First-principles data

According to r2SCAN+rVV10, orthorhombic Bi1 Sc2 Te1 [Pbcm] has a mean Sc Bader volume of 12.7 Å3, a mean Bi Bader volume of 40.9 Å3 and a mean Te Bader volume of 39.3 Å3.
According to r2SCAN meta-GGA, ilmenite-type CuVO3 [R-3] has a Cu 3d orbital occupancy per atom of 9.5, an occupied Cu 3d band center relative to the valence band maximum of -1.17 eV, a V 3d orbital occupancy per atom of 3.0, an occupied V 3d band center relative to the valence band maximum of -4.58 eV, an O 2p orbital occupancy per atom of 4.9 and an occupied O 2p band center relative to the valence band maximum of -4.92 eV.
At the r2SCAN+U level, tetragonal Hf1 O6 Sc1 W1 [P42nm] shows an avg. spin mag. moment per W (own + induced) of 1 μ_B.
According to r2SCAN meta-GGA, hexagonal Pd8 Se1 [P-62m] has a resistivity–mean free path product along the worst axis of 24.3 ×10⁻¹⁶ Ω m² and a spin polarisation of the current of -6 %.
At the r2SCAN+rVV10 level, orthorhombic Bi5 In1 La2 [Cmmm] shows a 450 nm reflectance of 63 %, a 550 nm reflectance of 65 %, a 633 nm reflectance of 65 % and a 650 nm reflectance of 65 %.
According to r2SCAN+U, monoclinic Na2Cu(SO4)2·2H2O [P21/c] has a spontaneous magnetization of 0.061 T.
According to r2SCAN meta-GGA, orthorhombic Cu6 In1 Zn5 [Cmmm] has a L* (CIELAB colour) of 75, a color coordinate a* of 10, a b* value of -6 and a chroma in the CIE L*a*b* colour space of 12.
At the r2SCAN meta-GGA level, Nb3ZnN [Cmcm] shows a G of 99.1 GPa, a Young's modulus of 257 GPa, a Poisson's ratio (μ) of 0.30, a mass per unit volume of 8.24 g/cm3, a bulk modulus under hydrostatic loading of 212 GPa and a universal anisotropy index A^U of 0.67.
At the r2SCAN+U level, monoclinic Ni2 O12 Ru1 Sr6 [C2/m] shows an elastic modulus c11 of 211 GPa, an elastic modulus c12 of 71.6 GPa, an elastic modulus c13 of 72.9 GPa, an elastic modulus c22 of 212 GPa, an elastic modulus c23 of 77.2 GPa and an elastic modulus c33 of 227 GPa.
At the r2SCAN meta-GGA level, orthorhombic In2 Pt2 Zn1 [Immm] shows an ε′(633 nm) of -6.0 and an imaginary permittivity ε″ at 633 nm of 8.4.
At the r2SCAN+rVV10 level, Cs4CeAc3S8 [R-3m] shows a mean net atomic charge of Cs from Bader analysis of 0.79 e, a mean net atomic charge of Ce from Bader analysis of 1.91 e, a mean net atomic charge of Ac from Bader analysis of 2.06 e and a mean net atomic charge of S from Bader analysis of -1.41 e.
At the r2SCAN meta-GGA level, tetragonal Pt6 Ru1 Zn1 [P4/mmm] shows a DOS(E_F) of 0.79 per eV per atom.
At the r2SCAN+rVV10 shifted to the HSE06 gap level, monoclinic C14H15N3OS [P21] shows a b-axis refractive index at 589 nm of 1.66, a refractive index at 589 nm for light polarized at 18° to a of 1.91 and a principal refractive index at 589 nm (axis inclined 30° to c) of 2.02.
At the r2SCAN+rVV10 level, monoclinic Ga2 I4 In1 K1 [P2/m] shows an occupied Ga 4s band center relative to the valence band maximum of -4.15 eV, a Ga 4p orbital occupancy per atom of 1.1, an I 5p orbital occupancy per atom of 5.3 and an occupied I 5p band center relative to the valence band maximum of -2.71 eV.
According to r2SCAN meta-GGA, ScGaAl [Immm] has an ε′(633 nm) of 0.83 and an imaginary permittivity ε″ at 633 nm of 21.
According to r2SCAN meta-GGA, orthorhombic Cu2 Rh1 Zr3 [Cmmm] has a G of 35.3 GPa, a Young's modulus of 97.7 GPa, a Poisson's ratio (μ) of 0.38, a mass per unit volume of 8.01 g/cm3, a bulk modulus under hydrostatic loading of 139 GPa and a universal anisotropy index A^U of 0.53.
According to r2SCAN meta-GGA, V2CrPtN [P4/mmm] has an ω_p of 4.04 eV, a root-mean-square Fermi velocity of 3.34 ×10⁵ m/s, a ρ_0 × λ of 11.2 ×10⁻¹⁶ Ω m², a minimum plasma frequency of 3.91 eV, a maximum Drude plasma frequency of 4.28 eV and a ρ_0λ along the best axis of 10.8 ×10⁻¹⁶ Ω m².
According to r2SCAN meta-GGA, monoclinic F5 Li1 Tc1 [C2/c] has a m_e*[001] of 0.58 m_0 and an electron effective mass along b of 50 m_0.
At the r2SCAN+rVV10 level, monoclinic Sb1 Tl1 [C2/m] shows an interband contribution to ε_2 at 0.5 eV of 5.3, an interband contribution to ε_2 at 0.75 eV of 12, an interband contribution to ε_2 at 1 eV of 16, an interband contribution to ε_2 at 1.25 eV of 21, an interband contribution to ε_2 at 1.5 eV of 23 and an interband contribution to ε_2 at 2 eV of 31.
According to r2SCAN+rVV10, triclinic C6H16CoN10O8 [P-1] has an elastic modulus c24 of -1.8 GPa, an elastic modulus c25 of -6.7 GPa, an elastic modulus c26 of -5.7 GPa, an elastic modulus c34 of -10.3 GPa, an elastic modulus c35 of -10.8 GPa and an elastic modulus c36 of -5.1 GPa.
According to HSE06 hybrid DFT, tetragonal Ac1 Ca1 Mo2 O8 [I-4] has a largest magnitude of the magnetisation integrated over one Mo-centred atomic sphere of 0.44 μ_B.
According to r2SCAN meta-GGA, rhombohedral B6 Ba2 O12 Pb1 [R-3c] has a first-neighbor distance r(B–O) of 1.32 angstrom, a first-neighbor distance r(Pb–O) of 2.55 angstrom and a first-neighbor distance r(Ba–O) of 2.77 angstrom.
According to r2SCAN+rVV10, orthorhombic Bi2 Sc3 Te1 [Fddd] has a DOS(E_F) of 0.40 per eV per atom.
According to r2SCAN meta-GGA, cubic H6 K2 Rb1 Rh1 [Fm-3m] has an electron DOS effective mass of 1.1 m_0, a conduction-band effective DOS at 300 K of 2.9e+19 cm⁻³, an E_CB2 − E_CB1 of 0.88 eV and a valence-band separation E_v1 − E_v2 of 0.00 eV.
According to r2SCAN meta-GGA, BaAlIrO6 [P312] has a volume of 14.3 Å³ per atom.
At the HSE06 hybrid DFT level, α-BeH2 [Ibam] shows a computed band gap E_g of 6.72 eV.
According to r2SCAN meta-GGA, EuRu2GeAs [I4mm] has an interband contribution to ε_2 at 3 eV of 11 and an interband contribution to ε_2 at 5 eV of 8.1.
According to r2SCAN+U shifted to the HSE06 gap, triclinic Co1 Fe3 O24 P6 V2 [P1] has a static refractive index n(0) of 1.84, a high-frequency dielectric constant ε_∞ of 3.39, an optical constant n at 589 nm of 1.91, a zero-frequency electronic birefringence Δn(0) of 0.051, a birefringence at a wavelength of 589 nm of 0.062 and an energy at which direct absorption first reaches 1 per micrometre of 2.75 eV.
At the r2SCAN meta-GGA level, hexagonal Bi1 Sn5 [P6/mmm] shows an interband contribution to ε_2 at 3 eV of 5.6 and an interband contribution to ε_2 at 5 eV of 3.9.
According to r2SCAN meta-GGA, RbYS4 [P4/nbm] has a Rb 4p orbital occupancy per atom of 6.0, an occupied Rb 4p band center relative to the valence band maximum of -11.47 eV, an Y 4d orbital occupancy per atom of 1.8, a S 3p orbital occupancy per atom of 4.5 and an occupied S 3p band center relative to the valence band maximum of -3.45 eV.
At the r2SCAN meta-GGA level, Rb3Sr(BO3)2 [P-3m1] shows a spontaneous magnetization of 0.055 T and a degree of spin polarisation at the Fermi energy of -100 %.
According to r2SCAN+U+rVV10, monoclinic Ag1 Cl5 Fe1 Tl1 [C2/c] has a mean Tl Bader volume of 30.8 Å3, a mean Ag Bader volume of 21.1 Å3, a mean Fe Bader volume of 11.4 Å3 and a mean Cl Bader volume of 31.4 Å3.